Crystal & System & Method & Remark & Binding energy offset of the hafnium 4f7/2 photoemission peak from the substrate's own peak [eV] \\
\hline
bare monoclinic HfO2(001) & surface Hf atom (bonded to 5 O, and to As of the adsorbate; 0.9 Å below the adsorbate-free surface's top heavy atom) beside intact adsorbed AsH3, coverage 0.95 per nm² & PBEsol ΔSCF on r2SCAN+rVV10 geometries & its lab check passed, but had no case like this; the surface is metastable, as it has a lower form; less sure for a transition metal in a compound & -0.03 \\